crystal  symmetry  case  method  remark  result
BP (space group F-43m) doped with Ge to 1.3×10²¹ cm⁻³ (3.12% substitution of P)  -  periodic array of neutral dopants, at the undoped r2SCAN lattice, no spin-orbit coupling  TASK on r2SCAN geometries  the same calculation in HSE06 missed its lab check  optical m* (undoped host, RBA, same hole density p) 0.374 m0; unscreened Drude plasma frequency of the pure host with equivalent rigid-band hole doping 2.22 eV
TiAlN$_2$  I4$_1$/amd, #141  rhenium-for-aluminum substitution ($\mathrm{Re_{Al}}$), an ordered alloy  r²SCAN  -  net Bader charge of rhenium 1.24 e; magnetic moment on the Re atom 0 μ_B; Ω$_{rel}$ 2.8 Å³; nearest Re–N separation 2.12 angstrom
reaction Ru(C6H6)(chd)* → Ru(cyclo[CCHCHCHCHCH])(chd)* + H* on Al-terminated RuAl(100) precovered with 16.1 H per nm²  -  1.61 nm² cell, chd: 1,3-cyclohexadiene  rev-vdW-DF2  this method missed its lab check on clean surfaces' barriers; the barrier may be too high, as the path starts above the reactants' lowest state  activation energy from the adsorbed reactant 1.50 eV
otherwise clean pseudomorphic Si$_{0.5}$Ge$_{0.5}$(001)-2×1 on Si (−2.0% in-plane strain)  -  reaction SnH2* → SnH* + H* (decomposition of an adsorbed fragment; the group's H moves to a surface Ge atom that is bonded to its site) bridging neighbouring atoms of two dimers in one row (Si and Si), 2.36 nm² cell  HSE06-D3(BJ)//r2SCAN+rVV10  r2SCAN+rVV10 missed its lab check on barriers; a state with two lone dangling bonds may have a lower, spin-polarized form; one random arrangement of the alloy  barrier height 0.63 eV; reverse activation barrier E$_a$(rev) 0.71 eV
HfO$_2$($\bar{1}$11) (monoclinic, hydroxylated, terminal OH 2.3/nm², bridging OH 2.3/nm²)  -  band of the Hf-N stretch of NH bonded to C and Hf (mixed with the skeletal bend at C bonded to two C and N; skeletal bend at Hf bonded to N and six O; the lower in wavenumber of 2 such; one mode per cell) at the reacting site after the step OH* + aniline → NHPh* + H2O, 1.3 nm² cell  rev-vdW-DF2  the product may have lower forms  ⟨d⟩ of the stretching bonds 2.143 angstrom
the reaction Hf(MeCp)2(NH2)* + H* → Hf(MeCp)(NH2)* + MeCpH* on Hf/N-terminated HfN(100)  -  MeCpH: 1-methylcyclopentadiene  RPBE//rev-vdW-DF2  the saddle is only one stage's, and another may be higher; DFT didn't follow the whole path  reaction barrier referenced to the separately adsorbed reactants 1.09 eV
Rh(acac)3(ads) on Rh(211) at a precoverage of 5.6 Al nm⁻²  -  1.78 nm² cell, acac: acetylacetonate  r2SCAN+rVV10//rev-vdW-DF2  the same calculation in rev-vdW-DF2 missed its lab check on clean surfaces; the slab's lower magnetic state isn't used  adsorption energy E$_{ads}$ (negative = bound) -3.68 eV; E$_{ads}$ − E$_{ads}$(clean surface), positive if weaker -0.20 eV
H$_2$PO$_4$⁻-induced splitting of Si(OSiH$_3$)(OH)F-OSiH$_3$ (SiO$_2$ model cluster) at its Si–O bond under aqueous conditions  -  3 further explicit waters, etchant at 1 mol/L, associative path  ωB97M-V/SMD//B3LYP-D4  this method missed its lab check  electronic energy of the reactant complex relative to the isolated reactants -65.9 kJ/mol; electronic energy of TS1 (Si–O bond formation) relative to the isolated reactants -51.1 kJ/mol; E$_{el}$(adduct intermediate) − E$_{el}$(separated reactants) -56.3 kJ/mol; electronic energy ΔE$_{el}$ of the second TS (H transfer with rupture of the Si–O bond) referenced to the infinitely separated reactants -23.8 kJ/mol; E$_{elec}$(PC) rel. to isolated reactants -43.4 kJ/mol